Computed values

tetragonal (P42/nmc) HfO2 with Lu on 6.25% of the cation sites and Ta on 6.25% of the cation sites, stress-free, one quasi-random Hf28Lu2Ta2O64 cell | r2SCAN+rVV10 (remark: the tetragonal cell is distorted, and is tetragonal only on average) | crystal volume per cation-sublattice site: 33.21 Å³
layered hexagonal (held flat) GaN with B on 4.17% of the cation sites, clamped to the wurtzite phase's (0001) plane at -1% biaxial strain, one quasi-random Ga46B2N48 cell | r2SCAN+rVV10 | crystal volume per cation-sublattice site: 22.17 Å³ | c/a axial ratio: 1.687 | mean biaxial stress (tension positive): -21.8 GPa
Pca21-phase HfO2 doped with 6.25% Gd and 3.12% Ce (cation-site basis) and containing 1.56% compensating O vacancies (O-site basis), unstressed, one Hf29Gd2CeO63 SQS, +P to −P along the lowest unconstrained path located, 32 f.u. switched | r2SCAN+rVV10 (remark: 4f levels left out) | saddle-point volume per cation site: 33.81 Å³ | computed energy gap (at the transition state): 2.40 eV
ZrO2 in the tetragonal P42/nmc structure with Y replacing 6.25% of the cations, charge-balanced by vacancies on 1.56% of the O sites, epitaxially strained to the (001) plane of the polar phase at -1% biaxial strain, in its own lowest-energy orientation, single Zr30Y2O63 SQS | r2SCAN+rVV10 | crystal volume per cation-sublattice site: 33.59 Å³ | mean biaxial stress (tension positive): -1.9 GPa
arsenic-substituted GaN in the wurtzite structure at an anion-site concentration of 8.33%, Ga48N44As4 cell relaxed to zero stress, P reversal in 48 f.u., lowest-energy path obtained with no constraints imposed | r2SCAN+rVV10 | saddle-point volume per cation site: 24.71 Å³ | lattice parameter ratio c/a of the transition-state structure: 1.654 | computed energy gap (at the transition state): 1.66 eV
polar orthorhombic (Pca21) HfO2 with Ce on 6.25% of the cation sites, (001) film at -2% biaxial strain, one quasi-random Hf30Ce2O64 cell | r2SCAN+rVV10 | crystal volume per cation-sublattice site: 32.73 Å³ | mean polar displacement of the anions from their fluorite sites: 0.291 Å | mean biaxial stress (tension positive): -10.2 GPa
polar orthorhombic (Pca2_1) Hf0.5Zr0.5O2, Sc on 6.25% of cation sites, compensating O vacancies on 1.56% of O sites, uncompensated O vacancies on 3.12% of O sites, 0 GPa, one Hf15Zr15Sc2O61 quasirandom supercell, spatially uniform +P to −P switching, cross-plane oxygen motion through Pbcm | r2SCAN+rVV10 | saddle-point volume per cation site: 32.40 Å³ | computed energy gap (at the transition state): 1.07 eV
layered hexagonal AlN co-doped with 4.17 cat% Zn and 4.17 cat% Hf, held flat, no applied stress, one SQS realization with cell contents Al44Zn2Hf2N48 | r2SCAN+rVV10 | crystal volume per cation-sublattice site: 19.91 Å³ | c/a axial ratio: 1.264